First-principles data

HCOOH* → HCOO* + H* on acac-precovered Ru(10-15) (1.8 acac/nm²), 1.69 nm² cell, acac: acetylacetonate by harmonic transition-state theory on RPBE//rev-vdW-DF2 (remark: the barrier may be far too high, as the path may not begin at the reactant's lowest pose; any barrier to entering the layer is left out) => log10 of the reactive uptake coefficient at 300 °C, excluding site blocking by the layer -2.0
am-Al2O3 with a surface OH concentration of 7.2 per nm², C atom (bonded to 3 H and C; one of 12 alike) of intact adsorbed Hf(OtBu)4, coverage 0.45 per nm² by HSE06 ΔSCF on r2SCAN+rVV10 geometries (remark: not checked against measurements; one small patch, and a learned potential made the glass; the surface is metastable, as it has a lower form; partly dissociated, with a bond stretched by over 18%; a bond of the surface opens) => core-level C 1s binding-energy shift (relative to C bonded to 3 H and C in gaseous Hf(OtBu)4) -0.51 eV
Si4O5N2/Si(001), O atom (bonded to 2 Si at 1.64 to 1.70 Å with an angle of 152°; 2.5 Å from the defect's centre; 2.7 Å into the amorphous Si4O5N2 from the interface) at an O vacancy with added F (charge +1; 0.3 Å into the amorphous Si4O5N2 from the interface) in a stack by r2SCAN ΔSCF on HSE06 geometries (remark: atoms' shifts narrowly missed their lab check; one small model of the interface) => ΔEB(O 1s) relative to the same atom in the defect-free system 0.91 eV
amorphous gallium zinc oxide with an atomic Ga:Zn ratio of 5:1, Ga atom (bonded to 5 O at 1.86 to 2.14 Å), defect-free, quenched sample 7 by r2SCAN with semicore states (remark: such values missed their lab check; a learned potential made the glass) => ⁷¹Ga quadrupolar coupling constant C_Q 24.6 MHz
Si-I, aluminum-gallium pair (Al_Si–Ga_Si), net spin 1 μB at charge -1 and 0 μB at charge -2 by HSE06 + one-dimensional multiphonon theory (remark: the pair isn't bound at some charges; from an extrapolated curve; other routes probably dominate; such values missed their lab check badly, and real capture can be far faster) => direct multiphonon hole capture cross-section at 300 K, charge state -2 1.9e-23 cm², direct multiphonon hole capture cross-section at 450 K, charge state -2 5.9e-22 cm², direct multiphonon rate coefficient for hole capture at T = 300 K into the defect with initial charge q = -2 2.9e-16 cm³/s, thermal activation energy of σp near 300 K, hole capture by the defect in charge state -2 0.21 eV
free-standing (111) slab of nonpolar orthorhombic (Pbcn) ZrO2 with 5 cation layers, indexed on a 5.0 × 5.6 × 5.2 Å cell, with 1 HF taken up on each face per 48 Å² cell by r2SCAN+rVV10 (remark: not checked against measurements; the Pbcn crystal isn't quite a minimum; it may have no barrier to the lower form; sensitive to the arrangement of H; only metastable) => layer-averaged bond length for cation layer 1 (layer 1 at the face with the higher vacuum level) 2.123 angstrom, layer-averaged bond length for cation layer 2 (layer 1 at the face with the higher vacuum level) 2.127 angstrom, layer-averaged bond length for cation layer 3 (layer 1 at the face with the higher vacuum level) 2.121 angstrom, layer-averaged bond length for cation layer 4 (layer 1 at the face with the higher vacuum level) 2.105 angstrom, layer-averaged bond length for cation layer 5 (layer 1 at the face with the higher vacuum level) 2.086 angstrom
S diffusion along the coincidence interface of Ir(111) with bcc Ta(110), matched at 6:5 surface cells, rotated by 19.5°, Ta strained by 0.8% and -1.3% by r2SCAN (remark: this method missed its lab check; an idealized interface; metastable, as the host can rebuild around the defect) => ΔE(S_Ir–V_Ir) vs. the lowest-energy S configuration there 0.41 eV
H_i near the HfO2/GaN(0001) interface, 1.3 Å into the amorphous HfO2 from interface 1, the Ga face, (0001), of GaN against HfO2, bonded to 1 O at charge +1, bonded to 2 Hf at charge -1 by r2SCAN (remark: one site in one model; one charge is only metastable; the H stays a proton, with its electrons on the stack's own atoms; the same calculation in HSE06 missed its lab check) => ε(+1/0) − E_VBM, GaN 3.58 eV
reaction Mo((CH3)3CN)2* → Mo((CH3)3CN)* + (CH3)3CN* on Mo/Si-terminated tetragonal MoSi2(110) by rev-vdW-DF2 (remark: this method missed its lab check) => activation energy from the adsorbed reactant 1.35 eV
the gas-phase protolysis Hf(N(CH3)2)4 + N2H4 → Hf(N(CH3)2)3(NH2NH) + HN(CH3)2 by ωB97X-D3(BJ) => ΔSr(T = 298 K, P = 1 bar) 8.0 J/(mol K), reaction zero-point energy change ΔE_ZPE 2.7 kJ/mol
α-quartz SiO2(0001) surface with a geminal silanol density of 9.7 nm⁻², ordered monolayer of the aminosilane C10H12F5NSi (O-H* + R-SiMe2(NMe2) → O-SiMe2R* + HNMe2, R = pentafluorophenyl) by r2SCAN+rVV10 on rev-vdW-DF2 geometries (remark: not checked against measurements; a small difference, which magnifies errors) => incremental reaction energy per added molecule (1.95 → 2.44 nm⁻², negative if exothermic) 0.1 eV
Co(0001) (one adatom), reaction Co(HCOO)2* → Co(HCOO)2(g) at the added Co atom (originally bonded to 3 Co), 1.31 nm² cell by RPBE//r2SCAN+rVV10 (remark: not checked against measurements; a state may be metastable; its electronic state is in doubt) => desorption energy of the volatile etch product 1.64 eV